Computed values

optB88-vdW+SOC predicts that As2FeIrRb (I-4m2) has a magnetization M of 0.08 μ_B/atom.